Computed values

(101) Ni5Pt2 surface (space group I4/mmm), t_film = 7.9 Å by PBEsol -> surface energy 2.46 J/m2
Al2IrSc (space group Cmcm) by r2SCAN+SOC -> volume 17.2 Å³/atom
Cu2ScYO4 (space group P-3m1) by r2SCAN+rVV10 (remark: doubtful) -> hole mass (harmonic mean over directions) 4.661 m_e
CuNi6Co (space group P4/mmm) by r2SCAN+rVV10 -> density of states within about 0.4 eV of the Fermi level 0.980 states/eV per atom, spin polarisation near the Fermi level -70.23 %, largest spin moment on one atom 2.054 μB
HfPtS2Se2 (space group P-3m1), I substituting for Se, 1 in 8 by r²SCAN (remark: doubtful: it includes the strain energy of another functional's geometry) -> substitution energy 1.10 eV
(11-20) Sn2AgPd surface (space group P-3m1), t_film = 10.4 Å by PBEsol -> surface energy 0.95 J/m2
Cu2AgSbSe4 (space group I-42m), Bi_Sb defect, site fraction 1/4 by BEEF-vdW -> density of states within about 0.4 eV of the Fermi level 0.382 states/eV per atom
Th2NAsO (space group P2/m) by r²SCAN -> formation energy -2.59 eV/atom
Cd4OSe2S (space group Pc) by PBEsol -> volume 23.9 Å³/atom
ReMoNb2S8 (space group Imm2), Se_S defect (site 3 of 4), site fraction 1/16 by optB88-vdW (remark: doubtful: the average over energy may be far from the value at the Fermi level itself, and can even change the other way) -> density of states within about 0.4 eV of the Fermi level 0.506 states/eV per atom
Mo2Ag6O7F3Cl (space group P3m1), H_O defect (site 2 of 3), site fraction 1/14 by HSE06 (remark: doubtful) -> calculated widest gap near the Fermi level 2.166 eV
(100) ordered In0.4Ga0.6As0.2Sb0.8 surface (space group Imm2), t_film = 8.7 Å by HSE06 -> calculated band gap 1.15 eV
γ′-Ni3Al (space group Pm-3m), Li substituting for Ni, 1 in 24 by SevenNet-0 (machine-learned potential) -> substitution energy 0.01 eV
CaBi2O6 (space group P-31m), (11-20) surface, 5.5 Å film by HSE06 -> electron affinity 5.90 eV
BeNaAs (space group P6_3/mmc), Pb_Na defect, site fraction 1/8 by rev-vdW-DF2 (remark: doubtful) -> net spin moment of the cell 0.367 μB, largest spin moment on one atom 0.036 μB
(010) ordered Mg0.5Cd0.5S0.75Se0.25 surface (space group Cm), t_film = 6.2 Å by PBEsol -> surface energy 0.49 J/m2
SnSi3C (space group R3m) by PBEsol -> density of states within about 0.4 eV of the Fermi level 0.178 states/eV per atom
Li3NbO4 (space group I-43m), Sr substituting for Nb, 1 in 4 by r²SCAN -> net spin moment of the cell 3 μB, largest spin moment on one atom 0.756 μB
Ga2Ni3Y (space group P6/mmm), Sc_Y defect (6-fold site), site fraction 1/6 by PBEsol -> substitution energy 0.14 eV
(11-20) BaSbAs surface (space group P3m1), t_film = 9.6 Å by r2SCAN+SOC -> work function 3.48 eV
NbSe2 (space group P63/mmc), Br substituting for Se (site 2 of 2), 1 in 32 by HSE06+D3(BJ) (remark: doubtful: the cells may differ in a second way, such as a distortion that only some of them made, so their differences needn't come from the stated change) -> substitution energy -0.79 eV
ZnMg2Ba3 (space group P4/mmm) by vdW-DF2 -> density of states within about 0.2 eV of the Fermi level 0.927 states/eV per atom
Ni8Ru (space group I4/mmm), neutral V_Ni defect (next to 10 Ni and 2 Ru), periodic cell with 27 atoms by r²SCAN -> mean outward shift of the defect site's first shell of neighbours -0.022 Å, largest shift of a host atom 0.084 Å
Sc3Ga (space group Pm-3m), (111) surface, 10.0 Å film by r²SCAN -> surface energy 1.26 J/m2